Sn17Te7S24Cl20 in P1 by r2SCAN+rVV10 → net moment 0.00 μB/atom
Ti6CN5 in C2/m by r²SCAN → net moment 0.00 μB/atom
Zn<sub>2</sub>TeO<sub>5</sub> in Cmcm, orthorhombic by r²SCAN → net moment 0.00 μB/atom
Ti<sub>2</sub>CH<sub>2</sub> in P-3m1, trigonal by r2SCAN+D4 → net moment 0.00 μB/atom
ordered Cd<sub>0.5</sub>Zn<sub>0.5</sub>Sb in P2<sub>1</sub>/c, monoclinic by r2SCAN+rVV10 → net moment 0.00 μB/atom
ordered Rb<sub>0.5</sub>Na<sub>0.5</sub>AlTe<sub>2</sub> in P4/mcc, tetragonal by r2SCAN+rVV10 → net moment 0.00 μB/atom
Mg<sub>3</sub>PN in R-3c, rhombohedral by r²SCAN → net moment 0.00 μB/atom
Be<sub>3</sub>Nb<sub>2</sub>N<sub>4</sub> in P-6m2, hexagonal by r²SCAN → net moment 0.00 μB/atom
LiInTe<sub>2</sub> in Pmc2<sub>1</sub>, orthorhombic by r2SCAN+rVV10 → net moment 0.00 μB/atom
HfTaPS in Imm2, orthorhombic by r²SCAN → net moment 0.00 μB/atom
RuOBr<sub>2</sub> in Immm, orthorhombic by vdW-DF-cx → net moment 0.00 μB/atom
Zn<sub>7</sub>NiO<sub>8</sub> in R3m, rhombohedral by r2SCAN+U → net moment 0.00 μB/atom
InTi<sub>2</sub>O<sub>5</sub> in C2/m, monoclinic by revTPSS → net moment 0.00 μB/atom
AgInTeSe in I2<sub>1</sub>2<sub>1</sub>2<sub>1</sub>, orthorhombic by r2SCAN+rVV10 → net moment 0.00 μB/atom
Pd<sub>2</sub>CuZn<sub>2</sub>Al in Pmc2<sub>1</sub>, orthorhombic by r²SCAN → net moment 0.00 μB/atom
HoVO<sub>4</sub> in I4<sub>1</sub>/amd, tetragonal by r2SCAN+rVV10 (remark: 4f moments left out) → net moment 0.00 μB/atom